amorphous Si50La30Hf20 oxide was studied in r²SCAN (remark: a learned potential made the glass), where its dielectric constant κ (static) equals 12.2.
amorphous Ge29Se48Te23 was studied in r²SCAN (remark: a learned potential made the glass), where its dielectric constant κ (static) equals 11.9.
non-crystalline Hf₂₆.₁Si₇.₈O₆₂.₈N₃.₃ was studied in r²SCAN (remark: a learned potential made the glass), where its dielectric constant κ (static) equals 14.8.
non-crystalline B₂₇.₅K₇.₅Si₆.₇O₅₈.₃ was studied in r²SCAN (remark: a learned potential made the glass), where its dielectric constant κ (static) equals 5.09.
Within r²SCAN, amorphous Sn71Hf29 oxide (remark: a learned potential made the glass) is found to have a dielectric constant κ (static) of 16.0.
Within r²SCAN, non-crystalline Ga₂₆.₆Zr₇.₃In₄.₆O₆₁.₅ (remark: a learned potential made the glass) is found to have a dielectric constant κ (static) of 14.7.
Within r²SCAN, amorphous Si92Ca8 oxynitride with 76% N (remark: a learned potential made the glass) is found to have a dielectric constant κ (static) of 8.75.
Within r²SCAN, amorphous Si54Na28B18 oxide (remark: a learned potential made the glass) is found to have a dielectric constant κ (static) of 5.24.
amorphous Ga49Si29In22 oxide was studied in r²SCAN (remark: a learned potential made the glass), where its dielectric constant κ (static) equals 9.24.
Within r²SCAN, non-crystalline Al₂₈.₈Sc₁₁.₂O₆₀ (remark: a learned potential made the glass) is found to have a dielectric constant κ (static) of 11.5.
amorphous Y54Si27Ti12Hf7 oxide was studied in r²SCAN (remark: a learned potential made the glass), where its dielectric constant κ (static) equals 14.0.
Within r²SCAN, non-crystalline Si₃₂.₄Zr₁.₇O₆₁.₃N₄.₆ (remark: a learned potential made the glass) is found to have a dielectric constant κ (static) of 4.62.
Within r²SCAN, amorphous Pb46Ga40Te14 oxide (remark: a learned potential made the glass) is found to have a dielectric constant κ (static) of 16.6.
non-crystalline Al₃₃.₃B₁₁.₁O₃₄N₂₁.₇ was studied in r²SCAN (remark: a learned potential made the glass), where its dielectric constant κ (static) equals 7.65.
non-crystalline Si₃₁B₄.₃Al₃.₅O₃₆.₁N₂₅.₁ was studied in r²SCAN (remark: a learned potential made the glass), where its dielectric constant κ (static) equals 5.72.
non-crystalline In₁₉Sn₁₇.₅O₆₃.₅ was studied in r²SCAN (remark: a learned potential made the glass), where its dielectric constant κ (static) equals 15.8.